formula & case & theory & remark & result \\
\hline
amorphous SiO2 with 4.1 Si-CH3 per nm² & reaction RuO4 → RuO4* (with its Ru=O added across a bond of the surface's Si, which opens), 1.45 nm² cell & HSE06-D3(BJ)//r²SCAN+rVV10 & r2SCAN+rVV10 missed its lab check on barriers; may include the release of crowding strain; one patch of a glass that a learned potential made; the slab may have a lower form & TS energy relative to separated reactants 1.50 eV \\
pristine Ru(0001) & reaction MoO2Cl2 → MoOCl2* + O* at a full inhibitor layer of butylphosphonic acid (bound by BuPO3H2 → PC4H10O3* + ½ H2; 5.7 per nm²), A = 1.57 nm² per cell & optB88-vdW//r²SCAN+rVV10 & not checked against measurements; an inhibitor lifts off the surface, over an unknown barrier; includes a rearrangement of the surface; other bonds change too; the inhibitors move aside, over an unknown barrier; the reference layer relaxed to a lower form; the top may be a constrained point on the way into the layer & TS energy relative to separated reactants 1.16 eV; ΔE‡ shift of the TS level by the inhibitor (inhibited − uninhibited, best site on each) 3.63 eV \\